At the hybrid DFT (HSE06) level, monoclinic scandium(III) oxide (P = 6 GPa) shows a maximum distance from Sc to its first-shell neighbors of 2.342 Å and a volume change of -2.942 %.
At the DFT (r2SCAN) level, BaSc2Te4O12 (P-1, triclinic) (uniaxial strain ε = -2.4% along [100]) shows a maximum distance from Sc to its first-shell neighbors of 2.202 Å and an average transverse strain of 1.220 %.
According to DFT (r2SCAN), ScCrW4 (Cm) (at 6 GPa) has a maximum distance from Sc to its first-shell neighbors of 3.216 Å and a volume change of -2.437 %.
At the hybrid DFT (HSE06) level, scandium sesquisulfide (Sc2S3) (Fddd, orthorhombic) (uniaxial strain ε = -0.8% along [001]) shows a maximum distance from Sc to its first-shell neighbors of 2.607 Å and an average transverse strain of 0.187 %.
According to DFT (r2SCAN), Sc2ZrNiCu2Al3 (Amm2, orthorhombic) has a maximum distance from Sc to its first-shell neighbors of 3.034 Å.
At the DFT (r2SCAN) level, Sc3In2N5 (Immm, orthorhombic) (-1.5% (100) biaxial strain) shows a maximum distance from Sc to its first-shell neighbors of 2.282 Å and an ε_⊥ (normal to the (100) plane) of 0.804 %.
According to DFT (r2SCAN), Sc3S (Cmcm, orthorhombic) (uniaxial strain ε = +1.5% along [010]) has a maximum distance from Sc to its first-shell neighbors of 2.795 Å and an average transverse strain of -0.308 %.
According to DFT (r2SCAN), ScTaCoSi2 (C2/m, monoclinic) (+1% (010) biaxial strain) has a maximum distance from Sc to its first-shell neighbors of 3.416 Å and an ε_⊥ (normal to the (010) plane) of -0.896 %.
According to DFT (r2SCAN), Sc6Co3AsP2 (C2, monoclinic) (P = 7.5 GPa) has a maximum distance from Sc to its first-shell neighbors of 2.805 Å and a volume change of -5.701 %.
According to DFT (r2SCAN), Sc4Bi3Se (Cmmm, orthorhombic) has a maximum distance from Sc to its first-shell neighbors of 3.016 Å.
At the hybrid DFT (HSE06) level, Sc4N2Te3 (Pnma, orthorhombic) (uniaxial strain ε = -1.5% along [100]) shows a maximum distance from Sc to its first-shell neighbors of 2.107 Å and an average transverse strain of 0.421 %.
According to DFT (r2SCAN), ScZr5 (Cm) (at 2 GPa) has a maximum distance from Sc to its first-shell neighbors of 3.268 Å and a volume change of -2.179 %.
At the DFT (r2SCAN) level, Sc6TeSe (Amm2, orthorhombic) shows a maximum distance from Sc to its first-shell neighbors of 3.383 Å.
According to DFT (r2SCAN), In3Sc2N5 (C2/m, monoclinic) (uniaxial strain ε = +2% along [001]) has a maximum distance from Sc to its first-shell neighbors of 2.326 Å and an average transverse strain of -0.386 %.
At the DFT (r2SCAN) level, HfScRu (Pmmm, orthorhombic) shows a maximum distance from Sc to its first-shell neighbors of 3.238 Å.
At the hybrid DFT (HSE06) level, ScAg3As2O8 (C2/m, monoclinic) (+2.4% (100) biaxial strain) shows a maximum distance from Sc to its first-shell neighbors of 2.158 Å and an ε_⊥ (normal to the (100) plane) of -2.060 %.
At the DFT (r2SCAN) level, Sc3S4 (C2/m, monoclinic) (-2.25% (010) biaxial strain) shows a maximum distance from Sc to its first-shell neighbors of 2.606 Å and an ε_⊥ (normal to the (010) plane) of 1.113 %.
At the DFT (r2SCAN) level, Sc4SnSe3 (Cmmm, orthorhombic) (-1.5% (010) biaxial strain) shows a maximum distance from Sc to its first-shell neighbors of 2.825 Å and an ε_⊥ (normal to the (010) plane) of 0.444 %.
According to DFT (r2SCAN), BaScCuSe3 (Cmcm, orthorhombic) has a maximum distance from Sc to its first-shell neighbors of 2.769 Å.
At the DFT (r2SCAN) level, Sc4TeS2 (Cmcm, orthorhombic) (+0.5% (010) biaxial strain) shows a maximum distance from Sc to its first-shell neighbors of 2.604 Å and an ε_⊥ (normal to the (010) plane) of -0.591 %.
According to hybrid DFT (HSE06), BaScAuTe3 (Cmcm) (-1.6% biaxial strain in the (001) plane) has a maximum distance from Sc to its first-shell neighbors of 3.038 Å and an ε_⊥ (normal to the (001) plane) of 0.876 %.
At the DFT (PBEsol) level, scandium tantalate (ScTaO4) (Cmmm, orthorhombic) (uniaxial strain ε = +2% along [010]) shows a maximum distance from Sc to its first-shell neighbors of 2.198 Å and an average transverse strain of -0.227 %.
According to DFT (r2SCAN), scandium digermanide (ScGe2) (Cmcm, orthorhombic) (-2.4% (001) biaxial strain) has a maximum distance from Sc to its first-shell neighbors of 3.006 Å and an ε_⊥ (normal to the (001) plane) of 1.371 %.
According to DFT (r2SCAN), ScTe2 (Immm, orthorhombic) (uniaxial strain ε = +1.5% along [010]) has a maximum distance from Sc to its first-shell neighbors of 3.227 Å and an average transverse strain of -0.325 %.